Simulation summary

At the RPBE ΔSCF on r2SCAN+rVV10 geometries level, a surface Mo atom (bonded to 2 O and 10 Mo, and to O of the adsorbate; 1.1 Å below the adsorbate-free surface's top heavy atom; one of 2 alike) beside reacted H2O2 (split into 2 × OH (on Mo)) on 0.5 ML O(3-fold hollow)/Mo(110)-(2×1) (coverage 0.89 per nm²) (remark: other products may be lower) shows a core-level Mo 3d5/2 binding energy (from the Fermi level, calibrated to one measured line) of 228.36 eV and a core-level Mo 3d5/2 binding-energy shift (relative to the substrate's own line) of 0.46 eV.